First-principles data

| Formula | Theory | VBO (ZnAl2S4 − YAlO3) [eV] | CBO (ZnAl2S4 − YAlO3) [eV] |
|---|---|---|---|
| Fd-3m ZnAl2S4(110)/Pnma YAlO3(100) interface | r2SCAN+rVV10 with HSE06 band edges | 1.07 | -2.87 |